1. YIrZn in No. 63, neutral Ir vacancy, 36-atom supercell: PBEsol DOS within ~0.4 eV of E_F 0.509 states/eV per atom
2. NbWMo2Se8 in No. 44, neutral Mo antisite on the Se site (site 4 of 4), 24-atom supercell: HSEsol DOS within ~0.4 eV of E_F 0.051 states/eV per atom
3. Sr5Ge2Sb in No. 69, neutral Ge vacancy, 32-atom supercell: r2SCAN DOS within ~0.4 eV of E_F 0.393 states/eV per atom
4. Pt4AuZn10 in C2/m: r2SCAN DOS within ~0.4 eV of E_F 0.299 states/eV per atom
5. V5Al2C3 in No. 166: r2SCAN DOS within ~0.4 eV of E_F 0.489 states/eV per atom
6. IrGe4 in P3121, Ru substituting for Ir, 1 in 6: r²SCAN+SOC DOS within ~0.4 eV of E_F 0.235 states/eV per atom
7. Ni5AlS2 in I4/mmm: revTPSS DOS within ~0.4 eV of E_F 0.539 states/eV per atom
8. TiAl3-type Pd3In in I4/mmm, Sb substituting for Pd (site 2 of 2), 16.7% Sb: AM05 DOS within ~0.4 eV of E_F 0.407 states/eV per atom
9. In4BiTe3 in No. 139, neutral Te antisite on the Bi site, 32-atom supercell: r²SCAN+SOC DOS within ~0.4 eV of E_F 0.378 states/eV per atom
10. ZrTiPd14 in No. 123, neutral Pd vacancy (site 4 of 5), 32-atom supercell: r²SCAN-L DOS within ~0.4 eV of E_F 0.908 states/eV per atom
11. LaIr2SnGe in No. 129, Al at the Ge position, sublattice concentration 1/8: r²SCAN+SOC DOS within ~0.4 eV of E_F 0.541 states/eV per atom
12. Zr2CuSi4 in Cmcm, Hf substituting for Zr (10-fold site), 25% Hf: LDA DOS within ~0.4 eV of E_F 0.277 states/eV per atom
13. La5Cu4P4O4Cl2 in No. 139, neutral Cl antisite on the Cu site, 38-atom supercell: PBEsol (remark: doubtful: the cell, or its vacuum, may be too small for this result) DOS within ~0.4 eV of E_F 0.175 states/eV per atom
14. Co2Pt4AuCu in No. 99: SCAN+rVV10 DOS within ~0.4 eV of E_F 0.767 states/eV per atom, spin polarisation in the vicinity of the Fermi level -39.50 %, maximum local spin moment 2.211 μ_B
15. LaScCu4 in No. 191, neutral Sc antisite on the La site, 24-atom supercell: r2SCAN DOS within ~0.4 eV of E_F 0.688 states/eV per atom
16. SrZn3Sb3 in No. 148: r2SCAN (remark: doubtful) DOS within ~0.4 eV of E_F 0.371 states/eV per atom